With r²SCAN, we obtain for Ir9V2Ti (No. 123) a bulk elastic modulus of 338 GPa.